Simulation summary

## am-Al2O3 with a surface F concentration of 7.2 at./nm², Si atom (bonded to 3 H and N; one of 3 alike) of intact adsorbed trisilylamine, areal coverage of 0.90 per square nanometer
HSE06 ΔSCF on r2SCAN+rVV10 geometries results
remark: not checked against measurements; one small patch, and a learned potential made the glass; the surface is metastable, as it has a lower form
Si 2p3/2 core-level shift (CLS) referenced to Si coordinated by 3 H and N in gas-phase SiH3(NSi2H6): 0.80 eV

## Si(100)-(2×1), with one H on each dimer atom, Si atom (in C4H13N2Si; bonded to H and 2 N, and to Si of the surface) of the adsorbed product of the step Si-H* + SiH(NMe2)3 → Si-SiH(NMe2)2* + HNMe2, coverage 0.85 per nm²
PBEsol ΔSCF on r2SCAN+rVV10 geometries results
remark: not checked against measurements; the product may have lower forms
core-level Si 2p3/2 binding-energy shift (relative to Si bonded to H and 3 N in gaseous SiH(NMe2)3): -1.14 eV